C<sub>5</sub>H<sub>8</sub>F<sub>4</sub>N<sub>2</sub>O (C2/c) by GLLB-SC → computed band gap 7.15 eV